DFT results

Crystal & Space group & System & Method & Theoretical bandgap energy [eV] \\
\hline
BaAgSb & P-6m2 & - & DFT (LDA) & 0.0 \\
MgCdS2 & Pm & - & DFT-HSE06 & 2.7 \\
rhombohedral Ca$_2$LaTaO$_6$ & R$\bar{3}$, no. 148 & 10 GPa & DD-RSH-CAM+SOC & 6.7 \\
tetragonal ZnGa$_2$SiP$_4$ & I$\bar{4}$2m, no. 121 & - & DFT-HSE06 & 2.2 \\
trigonal ZrSiC$_2$ & P3m1, no. 156 & 7.5 GPa & DSH & 1.3 \\
Cs2PtCl2Br2 & Pmm2 & (001) biaxial strain, ε = -1% & DFT-PBEsol & 1.9 \\
orthorhombic Cs$_2$PbBrI$_3$ & Immm, no. 71 & (001) plane strained biaxially by -0.8% & DFT-HSE06 & 2.4 \\
rhombohedral IrSF & R3m, no. 160 & - & DFT (LDA) & 1.3 \\